DFT results

r2SCAN+rVV10 gives an unsupported (011) nanosheet comprising 8 cationic layers of m-Hf0.5Zr0.5O2 (P21/c) (Hf and Zr ordered on alternate planes, each surface having 1 × (2 N in place of 3 O) per 38 Å²) (remark: not checked against measurements) a CN_eff (cation layer 7 from the higher-E_vac side) of 6.1 and a CN_eff (cation layer 8 from the higher-E_vac side) of 4.6.